At the r2SCAN+rVV10 level, the reaction P=O + H2 → P(H)-OH of one molecule with one P=O bond in borophosphosilicate glass with three B and two P to 14 Si (modelled as Si28B6P4O75) (at one 1.46 Å bond picked for a low transition state, with the attacked P bonded to O at 1.46, O at 1.56, O at 1.57 and O at 1.58 Å, and the double bond's O to 1 P, in the product) (remark: the glass is a bond-switching model) shows a r(P···O), attacked P to double-bond O of 1.60 Å, a distance between the attacked P and the attacking H of the molecule of 1.43 Å, a d(H_attacking–H_transferred) of 2.04 Å and a distance from the double bond's O to the transferred H of 1.00 Å.